First-principles data

With rev-vdW-DF2, we obtain for CH3 adsorbed on the Si-terminated NbSi2(10-12) surface precovered with 13.7 Si atoms/nm² (slab area 1.53 × 10⁻¹⁴ cm² per cell) (remark: the surface itself rearranges; the layer rearranges into a higher form than its reference, and a lower one may exist; the layer has a lower arrangement that the search missed) a shortest bond from adsorbate C to surface Si of 1.90 Å and a C-H bond length within the adsorbate of 1.10 Å.
With rev-vdW-DF2, we obtain for CHCNH2 adsorbed on Co/Si-terminated CoSi2(110) a shortest bond from adsorbate C to surface Si of 1.88 Å, a shortest bond from adsorbate C to surface Co of 2.07 Å, a C-H bond length within the adsorbate of 1.10 Å, a C-C bond length within the adsorbate of 1.42 Å, a C-N bond length within the adsorbate of 1.37 Å and a N-H bond length within the adsorbate of 1.02 Å.